| Crystal | Symmetry | System | Theory | Theoretical bandgap [eV] | experimental value |
|---|---|---|---|---|---|
| TiSi₂O₆ | C2 | - | HSE06 | 6.10 | - |
| Rb₂GeF₄Br₂ | I4/mmm | +1.5% biaxial strain in the (100) plane | HSE06 | 5.30 | - |
| Nb2BP | P63/mmc | - | PBEsol+DMFT | 0.00 | - |
| cobalt digermanide | Cmce | +3% biaxial strain in the (100) plane | MN12-SX | 0.00 | unstrained CoGe2 (phase not stated): band gap = 0 eV (metallic, no gap) |
| Rb₂MoOBr₅ | I4mm | - | mBEEF | 1.57 | - |
| BAl₃P₃As | Pmm2 | - | r²SCAN0 | 2.43 | - |
| Tl₃SeCl | C2/m | - | rVV10 | 0.38 | - |
| SrMg₂PtZn | I4mm | - | HSE06 | 0.00 | - |
| 3C-aluminum nitride | - | +1.5% biaxial strain in the (001) plane | DSH | 5.22 | unstrained AlN (zinc blende, F-43m): band gap = 5.34 eV (indirect) |
| InVSe₂ | P-6m2 | - | HISS | 0.00 | - |
| W₄PdSi₅ | P4/mmm | - | LDA | 0.00 | - |
| NaLiCuPS₄ | I-4 | -0.8% biaxial strain in the (001) plane | HISS | 3.71 | - |